Computed values

With r2SCAN+rVV10, we obtain for thiophene adsorbed on bare monoclinic HfO2(-111) (coverage 0.76 per nm², intact) a shortest S-Hf bond length between adsorbate and surface of 3.07 angstrom, a largest-magnitude change in S-C bond length on adsorption (signed) of 0.018 angstrom and a largest change in C–C bond distance upon adsorption of 0.011 angstrom.